We ran TASK on r2SCAN geometries on GaSb (F-43m) with C on 3.12% of the Sb sites (5.5×10²⁰ cm⁻³) (periodic array of neutral dopants, at the undoped r2SCAN+rVV10 lattice, no spin-orbit coupling) (remark: not checked against measurements) and found that its undoped-host L-valley offset EL − Ec is 0.225 eV and its CBM-referenced energy of the pristine host's conduction valley at 0.81 of the Γ→X path is 0.684 eV.
When F-43m GaSb containing 2.7×10²⁰ cm⁻³ of S_Sb defects (1.56% of Sb sites) (periodic array of neutral dopants, at the undoped r2SCAN+rVV10 lattice, no spin-orbit coupling) is calculated with r2SCAN (remark: not checked against measurements), the undoped-host L-valley offset EL − Ec is 0.194 eV and the CBM-referenced energy of the pristine host's conduction valley at 0.81 of the Γ→X path is 0.558 eV.
We ran TASK on r2SCAN geometries on GaP (F-43m) with Ge on 3.12% of the P sites (7.7×10²⁰ cm⁻³) (periodic array of neutral dopants, at the undoped r2SCAN lattice, no spin-orbit coupling) (remark: not checked against measurements) and found that its undoped-host L-valley offset EL − Ec is 0.232 eV, its conduction valley shift (EL − Ec)_doped − (EL − Ec)_undoped is 0.002 eV, its energy of the zone-centre electron valley measured from the conduction-band edge, without doping is 0.797 eV and its doping-induced shift of the Γ valley relative to the conduction band edge is 0.042 eV.